Simulation summary

Task: estimate the DFT-PBEsol result for In2Al5P3Sb4 [R3m].
Answer: heat of formation -0.17 eV/atom

Task: estimate the DFT-PBEsol result for Mg2La4Ir5RhGa8 [I-42m].
Answer: volume per atom 19.2 Å³/atom

Task: estimate the r2SCAN+rVV10 result for CsTaAsPO8 [Cm].
Answer: volume per atom 16.6 Å³/atom

Q: What does optPBE-vdW give for Cs2InCrCl6 [Fm-3m] (remark: not the ground state)?
A: The magnetic moment is 0.30 μ_B/atom.

Task: estimate the DFT (r2SCAN) result for HfZr3Ni4Ge4 (hafnium zirconium nickel germanide) [#6].
Answer: DOS within ~0.4 eV of EF 0.411 states/eV per atom and enthalpy of mixing ΔH_mix from the Pnma end members HfNiGe and ZrNiGe 0.460 meV atom⁻¹

Q: What does DFT (r2SCAN) give for Cu4ZnHgGe2Se6Te2 [#38]?
A: The volume per atom is 23.9 Å³/atom.

Q: What does PET-OMat-S (machine-learned potential) give for the (110) surface of LiScAuAl [F-43m] (4.5 Å film)?
A: The surface formation energy is 1.14 J/m².

Q: What does vdW-DF2 give for TbPtP [P-6m2]?
A: The DOS within ~0.2 eV of EF is 1.989 states/eV per atom, the average Fermi velocity is 1.009 10⁵ m/s, the spin polarization near EF is -78.56 % and the largest local spin magnetic moment μ_spin is 5.632 Bohr magnetons.